Calculated properties

- scandium copper silicide Sc2Cu2Si3 (space group #11), neutral Va_Si (6-fold site), supercell size: 28 atoms, reference: pure elements: PET-OMat-S (machine-learned potential) defect formation enthalpy ΔH_f 1.97 eV
- zirconium manganese silicide Zr6MnSi2 (space group #157), neutral Mn_i, supercell size: 27 atoms, reference: pure elements: r2SCAN+rVV10 defect formation enthalpy ΔH_f 1.78 eV
- Al7P3As3Sb (space group Imm2), neutral Al vacancy (site 3 of 7), 28-atom cell, from the pure elements: DFT (LDA) (remark: doubtful: it includes the strain energy of another functional's geometry) defect formation enthalpy ΔH_f 3.72 eV
- intermetallic MoRh7 (space group #225), neutral Mo_Rh (next to 2 Mo and 10 Rh), in the rhodium-rich limit, using a cell of 32 atoms: DFT (PBEsol) defect formation enthalpy ΔH_f 0.43 eV
- zirconium platinum silicide Zr2Pt3Si4 (space group #14), neutral Va_Si (11-fold site), supercell size: 36 atoms, reference: pure elements: DFT (PBEsol) defect formation enthalpy ΔH_f 1.48 eV
- La8Ge5Sn (space group I-4), neutral La vacancy (3-fold site), 28-atom cell, from the pure elements: DFT (PBEsol) defect formation enthalpy ΔH_f 3.32 eV
- LiSr3TaO6 (space group R-3c), neutral Sr vacancy, 44-atom cell, from the pure elements: hybrid DFT (HSE06) (remark: doubtful: it includes the strain energy of another functional's geometry) defect formation enthalpy ΔH_f 9.70 eV
- quadruple perovskite SrFe4Cu3O12 (space group Im-3), neutral Fe-on-Cu antisite, 40-atom cell, from the pure elements: DFT (PBEsol) (remark: doubtful) defect formation enthalpy ΔH_f -1.05 eV
- Zr6IrTe2 (space group P31m), neutral Ir-on-Te antisite, 27-atom cell, from the pure elements: DFT (PBEsol) defect formation enthalpy ΔH_f 1.16 eV
- potassium aluminum sulfide KAlS2 (space group #15), neutral Va_S, supercell size: 32 atoms, reference: pure elements: hybrid DFT (HSE06) (remark: doubtful: it includes the strain energy of another functional's geometry) defect formation enthalpy ΔH_f 3.61 eV
- Au2AgInSb (space group P3m1), neutral Ag-on-Sb antisite, 30-atom cell, from the pure elements: r2SCAN+SOC (remark: doubtful: it includes the strain energy of another functional's geometry) defect formation enthalpy ΔH_f 0.17 eV
- titanium platinum sulfide TiPt4S10 (space group #164), neutral Va_S (site 1 of 5), supercell size: 45 atoms, reference: pure elements: PET-OMat-S+D3(BJ) (machine-learned potential) defect formation enthalpy ΔH_f 2.19 eV
- magnesium zinc tungsten oxide MgZn3W4O16 (space group #3), neutral Va_O (site 1 of 8), supercell size: 24 atoms, reference: pure elements: hybrid DFT (HSE06) (remark: doubtful: it includes the strain energy of another functional's geometry) defect formation enthalpy ΔH_f 5.72 eV
- potassium magnesium cobalt hydride K2MgCoH6 (space group #147), neutral K_i, supercell size: 30 atoms, reference: pure elements: PET-OMat-S (machine-learned potential) defect formation enthalpy ΔH_f 1.83 eV
- tin platinum germanide SnPtGe (space group #216), neutral Va_Sn, supercell size: 24 atoms, reference: pure elements: DFT (r2SCAN) (remark: doubtful) defect formation enthalpy ΔH_f 0.92 eV
- Sb6STe8 (space group #8), neutral Va_Te (site 1 of 5), supercell size: 30 atoms, reference: pure elements: DFT (LDA) defect formation enthalpy ΔH_f 1.50 eV
- V2Mo2Al3 (space group R-3m), neutral V vacancy, 28-atom cell, from the pure elements: hybrid DFT (HSE06) (remark: doubtful: it includes the strain energy of another functional's geometry) defect formation enthalpy ΔH_f 2.33 eV
- ordered Y4Ge2.5Sn0.5 (space group #82), neutral Va_Ge (site 1 of 2), supercell size: 28 atoms, reference: pure elements: BEEF-vdW (remark: doubtful: it includes the strain energy of another functional's geometry) defect formation enthalpy ΔH_f 3.11 eV
- TiTaAl4 (space group I-4m2), neutral Ta vacancy, 24-atom cell, from the pure elements: PET-OMAD-S (machine-learned potential) defect formation enthalpy ΔH_f 1.24 eV
- Mo2Ta2Se5Te3 (space group #156), neutral Va_Se (site 2 of 5), supercell size: 36 atoms, reference: pure elements: MACE-MPA-0 (machine-learned potential) (remark: doubtful: it includes the strain energy of another functional's geometry) defect formation enthalpy ΔH_f 2.80 eV
- MoNi9Ga2 (space group P4/mmm), neutral Ni vacancy (site 1 of 4), 48-atom cell, from the pure elements: PET-OMat-S (machine-learned potential) defect formation enthalpy ΔH_f 1.96 eV
- magnesium nickel arsenide MgNi4As2 (space group #136), neutral Mg_Ni, supercell size: 28 atoms, reference: pure elements: DFT (PBEsol) defect formation enthalpy ΔH_f 0.47 eV
- MnCo3Ga2 (space group P-3m1), neutral Co vacancy (next to 5 Ga and 3 Mn), 36-atom cell, from the pure elements: DFT (PBEsol) defect formation enthalpy ΔH_f 0.88 eV
- zirconium tantalum carbide ZrTa2C3 (space group #139), neutral Va_C (next to 2 Ta and 4 Zr), supercell size: 30 atoms, reference: pure elements: DFT (PBEsol) defect formation enthalpy ΔH_f 0.51 eV
- CoBaSe2O8 (space group #148), neutral F_i, supercell size: 36 atoms, reference: pure elements: optPBE-vdW (remark: doubtful: it includes the strain energy of another functional's geometry) defect formation enthalpy ΔH_f -0.29 eV
- gold vanadium selenide Au3VSe4 (space group #215), neutral Va_V, supercell size: 32 atoms, reference: pure elements: DFT (r2SCAN) defect formation enthalpy ΔH_f 3.10 eV
- intermetallic TaPt (space group #51), neutral Va_Pt (site 1 of 2), in the tantalum-rich limit, using a cell of 24 atoms: PET-MAD-S 1.6 (machine-learned potential) defect formation enthalpy ΔH_f 2.46 eV
- Al3Ga2BAs6 (space group #8), neutral Va_B, supercell size: 72 atoms, reference: pure elements: DFT (PBEsol) defect formation enthalpy ΔH_f 1.04 eV
- lanthanum bismuth telluride La4BiTe7 (space group #115), neutral Va_La (next to 9 Te), supercell size: 24 atoms, reference: pure elements: MACE-MPA-0 (machine-learned potential) defect formation enthalpy ΔH_f 5.11 eV
- PZT 50/50 (space group #8), neutral Va_Zr, supercell size: 40 atoms, reference: pure elements: DFT (r2SCAN) defect formation enthalpy ΔH_f 14.64 eV
- Ge11Si (space group #6), neutral Va_Ge (site 3 of 11), in the silicon-rich limit, using a cell of 48 atoms: MACE-MPA-0 (machine-learned potential) defect formation enthalpy ΔH_f 1.80 eV
- bismuth indium telluride BiInTe3 (space group #2), neutral Va_Te (next to 1 In), supercell size: 30 atoms, reference: pure elements: DFT (LDA) defect formation enthalpy ΔH_f 0.62 eV